{"formula": "gaseous MoCp(CO)(NO)⁻", "case": "doublet, anion of: carbonyl(cyclopentadienyl)(nitrosyl)molybdenum", "xc": "ωB97X-D3(BJ)", "Hirshfeld spin on the bound CO": 0.01, "Hirshfeld spin population on the nitrosyl ligand": -0.12}
{"formula": "gaseous RhCp(CO)(py)⁺", "case": "doublet, cation of: carbonyl(cyclopentadienyl)(pyridine)rhodium", "xc": "ωB97X-D3(BJ)", "Hirshfeld spin on the bound CO": 0.06, "Hirshfeld spin population on the pyridine ligand": 0.04}
{"formula": "gaseous CoCp(CO)(N2)⁻", "case": "doublet, anion of: carbonyl(cyclopentadienyl)(dinitrogen)cobalt", "xc": "ωB97X-D3(BJ)", "remark": "the ion is at best metastable", "Hirshfeld spin on the bound CO": -0.30, "Hirshfeld spin population on the dinitrogen ligand": -0.19}
{"formula": "gaseous Mo(EtCp)(CO)(NO)⁺", "case": "doublet, cation of: carbonyl(ethylcyclopentadienyl)(nitrosyl)molybdenum", "xc": "ωB97X-D3(BJ)", "Hirshfeld spin on the bound CO": 0.16, "Hirshfeld spin population on the nitrosyl ligand": -0.30}